Simulation summary

r²SCAN ΔSCF on r²SCAN+rVV10 geometries run on α-cristobalite SiO2(101) surface with 4.9 single silanol groups per nm², surface O atom (bonded to Si, and to Ga of the adsorbate; 0.3 Å below the adsorbate-free surface's top heavy atom) beside the adsorbed product of the step O-Ga(NMe2)2* + H → O-Ga(NMe2)* + HNMe2 (earlier: Ga(NMe2)3 monomer binds at O-H and loses NMe2 as HNMe2), coverage 0.61 per nm² (remark: its lab check passed, but had no case like this; the product may have lower forms) finished: binding energy E_b of the oxygen 1s level with respect to the vacuum level of the surface without adsorbates (calibrated to one measured line) = 536.49 eV, ΔE_B(O 1s) relative to the substrate line = -1.48 eV, initial-state component of the O 1s binding energy shift with respect to the substrate line = -0.83 eV, core-hole screening contribution to the O 1s BE shift relative to the substrate signal = -0.65 eV